DFT results

K3P6N11 (P4132) was studied in r2SCAN meta-GGA, where its shear elastic modulus equals 56.8 GPa, its tensile modulus equals 132 GPa, its Poisson's ratio ν equals 0.16, its density ρ equals 2.69 g cm⁻³, its bulk modulus under hydrostatic loading equals 63.9 GPa and its A_U equals 0.03.